Computed values

- silver metaborate (C2/m), neutral O vacancy (site 1 of 2), 32-atom simulation cell, with respect to the elemental phases: WC (remark: doubtful: it includes the strain energy of another functional's geometry) formation energy E_f 4.87 eV